According to GW (G0W0@HSE06), ordered Cd0.5Zn0.5SnO2 (No. 44) (same cell size and shape as MgSn2ZnO4) has a calculated bandgap of 1.95 eV.